* InY3Mg2 [P-3m1], (11-20) facet, 10.6-Å-thick slab: rev-vdW-DF2 WF 3.83 eV
* Y2MnGa3 [P63/mmc], (10-10) surface, 9.5 Å film: HSEsol WF 3.16 eV